Computed values

compound  symmetry  theory  result
Mn4Cu2Ga2N  P4/mmm  r2SCAN  electrons per atom (filled shells, Ga 4p) 2.8; band centre from the Fermi level (filled shells, Ga 4p) -3.45 eV; electrons per atom (filled shells, N 2p) 4.4; band centre from the Fermi level (filled shells, N 2p) -6.18 eV
SrYRh2  P4/mmm  r2SCAN  electrons per atom (filled shells, Y 4d) 2.0; band centre from the Fermi level (filled shells, Y 4d) -2.25 eV; electrons per atom (filled shells, Rh 4d) 8.7; band centre from the Fermi level (filled shells, Rh 4d) -1.82 eV
TiPdPtZn  I-4m2  r2SCAN  electrons per atom (filled shells, Zn 3d) 10; band centre from the Fermi level (filled shells, Zn 3d) -7.82 eV
Sc6In2ON  Fm-3m  r2SCAN  electrons per atom (filled shells, Sc 3d) 1.8; band centre from the Fermi level (filled shells, Sc 3d) -2.24 eV; electrons per atom (filled shells, In 5s) 1.2; band centre from the Fermi level (filled shells, In 5s) -6.52 eV; electrons per atom (filled shells, In 5p) 2.9; band centre from the Fermi level (filled shells, In 5p) -2.29 eV
La2Pd2O5  P42/m  r2SCAN  electrons per atom (filled shells, La 5d) 1.2; band centre from the valence band top (filled shells, La 5d) -3.26 eV; electrons per atom (filled shells, La 4f) 0.2; band centre from the valence band top (filled shells, La 4f) -2.17 eV; electrons per atom (filled shells, Pd 4d) 8.6; band centre from the valence band top (filled shells, Pd 4d) -2.27 eV
Zr3Ni8Zn  R3m  r2SCAN  electrons per atom (filled shells, Zr 4d) 3.2; band centre from the Fermi level (filled shells, Zr 4d) -2.81 eV; electrons per atom (filled shells, Ni 3d) 8.8; band centre from the Fermi level (filled shells, Ni 3d) -2.24 eV; electrons per atom (filled shells, Zn 3d) 9.9; band centre from the Fermi level (filled shells, Zn 3d) -7.52 eV
ZrRu3Ga2  P4/mmm  r2SCAN  electrons per atom (filled shells, Zr 4d) 2.9; band centre from the Fermi level (filled shells, Zr 4d) -2.65 eV; electrons per atom (filled shells, Ru 4d) 7.4; band centre from the Fermi level (filled shells, Ru 4d) -2.10 eV; electrons per atom (filled shells, Ga 4s) 1.0; band centre from the Fermi level (filled shells, Ga 4s) -7.25 eV
Na2BaVSe4  I-42m  r2SCAN+rVV10  electrons per atom (filled shells, Ba 5p) 6.0; band centre from the Fermi level (filled shells, Ba 5p) -13.52 eV; electrons per atom (filled shells, V 3d) 3.6; band centre from the Fermi level (filled shells, V 3d) -2.56 eV; electrons per atom (filled shells, Se 4p) 5.0; band centre from the Fermi level (filled shells, Se 4p) -2.61 eV
Ca6RhAg2  P-62m  r2SCAN  electrons per atom (filled shells, Rh 4d) 9.1; band centre from the Fermi level (filled shells, Rh 4d) -1.89 eV; electrons per atom (filled shells, Ag 4d) 9.9; band centre from the Fermi level (filled shells, Ag 4d) -5.00 eV
CrTeBr  P3m1  r2SCAN+rVV10  electrons per atom (filled shells, Cr 3d) 4.8; band centre from the valence band top (filled shells, Cr 3d) -2.06 eV; electrons per atom (filled shells, Te 5s) 1.8; band centre from the valence band top (filled shells, Te 5s) -10.78 eV; electrons per atom (filled shells, Te 5p) 4.3; band centre from the valence band top (filled shells, Te 5p) -2.24 eV
RbTl2V3F12  R-3m  r2SCAN+U  electrons per atom (filled shells, V 3d) 2.9; band centre from the valence band top (filled shells, V 3d) -2.64 eV; electrons per atom (filled shells, F 2p) 5.6; band centre from the valence band top (filled shells, F 2p) -4.96 eV
Rh2GaB2  I4/mmm  r2SCAN  electrons per atom (filled shells, Rh 4d) 8.2; band centre from the Fermi level (filled shells, Rh 4d) -3.90 eV; electrons per atom (filled shells, Ga 4s) 1.1; band centre from the Fermi level (filled shells, Ga 4s) -7.91 eV; electrons per atom (filled shells, Ga 4p) 2.1; band centre from the Fermi level (filled shells, Ga 4p) -4.50 eV
Ca5MnP4  Cm  r2SCAN  electrons per atom (filled shells, Mn 3d) 5.5; band centre from the valence band top (filled shells, Mn 3d) -2.68 eV; electrons per atom (filled shells, P 3p) 4.9; band centre from the valence band top (filled shells, P 3p) -1.48 eV
PaVO5  C2/c  r2SCAN  electrons per atom (filled shells, O 2p) 4.6; band centre from the valence band top (filled shells, O 2p) -2.05 eV
Eu3Pd2Sn2  Pbcm  r2SCAN  electrons per atom (filled shells, Eu 5d) 1.5; band centre from the Fermi level (filled shells, Eu 5d) -2.45 eV; electrons per atom (filled shells, Eu 4f) 6.8; band centre from the Fermi level (filled shells, Eu 4f) -0.36 eV; electrons per atom (filled shells, Pd 4d) 9.3; band centre from the Fermi level (filled shells, Pd 4d) -3.16 eV
C13H12AgN3O3  P-1  r2SCAN+rVV10  electrons per atom (filled shells, Ag 4d) 9.9; band centre from the valence band top (filled shells, Ag 4d) -1.50 eV; electrons per atom (filled shells, C 2p) 2.6; band centre from the valence band top (filled shells, C 2p) -5.69 eV; electrons per atom (filled shells, O 2p) 4.7; band centre from the valence band top (filled shells, O 2p) -3.55 eV